First-principles data

the gas-phase ligand exchange TiCpCl3 + AlH3 → TiHCpCl2 + AlH2Cl was studied in PBE0-D3(BJ)//ωB97X-D3(BJ) (remark: not checked against measurements), where its molar reaction enthalpy ΔrH at T = 298 K equals -9.6 kJ mol⁻¹.